Calculated properties

## HgSbAs (#160)
r²SCAN+D3(BJ) results
ΔEf: 0.06 eV/atom

## Ta2Au (Fmmm)
OFR2 results
near-Fermi-level density of states (DOS, window half-width ≈ 0.2 eV): 0.641 states/eV per atom
mean Fermi speed: 5.117 10⁵ m/s

## Pd4Cu3Ge (I4/mmm), +2.4% biaxial strain in the (001) plane
r²SCAN results
near-Fermi-level density of states (DOS, window half-width ≈ 0.2 eV): 0.315 states/eV per atom
strain energy per atom: 8.620 meV atom⁻¹
half-trace of the in-plane stress tensor (compression negative): 4.421 GPa

## HfSn4Se10 (hafnium tin selenide) (#164), +1% biaxial strain in the (0001) plane
CHGNet 0.3.0+D3(BJ) (machine-learned potential) results
strain energy per atom: 0.570 meV atom⁻¹
half-trace of the in-plane stress tensor (compression negative): 0.280 GPa

## GaAl4BP6 (Cm)
r²SCAN results
hole effective mass mh* harmonically averaged over directions: 0.393 m_0

## HfTi3CrC5 (hafnium titanium chromium carbide) (#160), -0.75% biaxial strain in the (0001) plane
r²SCAN results
relative change in the (0001) interplanar spacing: 0.475 %

## Ba-Cu-Au compound Ba4Cu2Au (#1), Cm order
HSE06 results
near-Fermi-level density of states (DOS, window half-width ≈ 0.4 eV): 0.677 states/eV per atom

## Hg4Zn3Se2Te5 (#160), +1.5% shear strain between [1-100] and [0001]
PBEsol results
strain energy per atom: 0.327 meV atom⁻¹
shear stress: 0.234 GPa